the reaction CHCHC(C)O* + O* → CCHC(C)O* + OH* on Ru(10-15) / RPBE//rev-vdW-DF2 (remark: not checked against measurements) / ΔE_r (each adsorbed species calculated separately): -0.05 eV